With PET-OMAD-S+D3(BJ) (machine-learned potential), we obtain for InScSe3 [R3m] an elastic tensor component C44 of 15.38 GPa and a VRH Poisson's ratio of 0.321.

Calculations on B6Lu2Mg [P6/mmm] (P6/mmm order with 33% unlike pairs) with HSE (remark: doubtful: it includes the strain energy of another functional's geometry) yield a relative energy vs. the P6/mmm ordering with 67% heteroatomic pairs of 8.796 meV/atom.